Task: estimate the PET-OMat-S (machine-learned potential) result for Pt2InGa3 (Pn-3m, No. 224).
Answer: Hill-averaged shear modulus GH 21.97 GPa, Hill-averaged Young's modulus 60.52 GPa, maximum zone-centre phonon frequency ω_max of the modelled cell 188.5 cm⁻¹, E_mix (ref. PtIn2 and PtGa2, both Fm-3m) 48.37 meV atom⁻¹, polycrystalline Poisson's ratio ν (Hill average) 0.378 and vL (polycrystal) 3.321 km/s

Task: estimate the PET-MAD-S 1.6 (machine-learned potential) result for La4ZnCd2HgSi4 (C2, No. 5).
Answer: Hill-averaged shear modulus GH 36.09 GPa, Hill-averaged Young's modulus 92.42 GPa, maximum zone-centre phonon frequency ω_max of the modelled cell 289.6 cm⁻¹, E_mix (ref. La2ZnCdSi2 and La2CdHgSi2, both Imm2) -1.600 meV atom⁻¹, polycrystalline Poisson's ratio ν (Hill average) 0.281 and vL (polycrystal) 4.242 km/s